Calculated properties

1. cubic HgZn3Te4 (P-43m), (331) slab: r2SCAN+rVV10 (remark: may be polar) surface formation energy 0.5 J/m2
2. Ni4Al (P4/mmm), (100) surface: r²SCAN surface formation energy 2.5 J/m2
3. tetragonal KPrMo2O8 (I-4), (114) slab: r²SCAN surface formation energy 0.6 J/m2
4. MgSO3 (R-3), (0001) surface: r²SCAN surface formation energy 0.5 J/m2
5. triclinic Ta7Nb8TlC16 (P-1), (01-3) slab: r²SCAN surface formation energy 1.5 J/m2
6. monoclinic Y4Se3S2 (C2/m), (001) slab: r²SCAN surface formation energy 0.6 J/m2
7. tetragonal WPd3 (I4/mmm), (112) slab: r²SCAN surface formation energy 2.0 J/m2
8. rhombohedral PdAg6 (R-3m), (0001) slab: GGA-PBEsol surface formation energy 1.2 J/m2
9. orthorhombic NbCuGa (Amm2), (102) slab: r²SCAN surface formation energy 2.1 J/m2
10. PbGa2O4 (Ama2), (111) surface: r²SCAN surface formation energy 1.1 J/m2
11. orthorhombic CdZn2S3 (Cmc2_1), (310) slab: r2SCAN+rVV10 surface formation energy 0.6 J/m2
12. In2TeSe2 (Cc), (111) surface: r2SCAN+rVV10 surface formation energy 0.5 J/m2
13. Cd3BeTe4 (P-43m), (110) surface: r2SCAN+rVV10 surface formation energy 0.4 J/m2
14. tetragonal DyCoB (P4/nmm), (001) slab, ISPIN = 1: r2SCAN+rVV10 surface formation energy 1.0 J/m2
15. rhombohedral Ba3La4O9 (R3), (01-15) slab: r²SCAN surface formation energy 0.8 J/m2
16. orthorhombic ScGeSi (Cmcm), (021) slab: r²SCAN surface formation energy 1.2 J/m2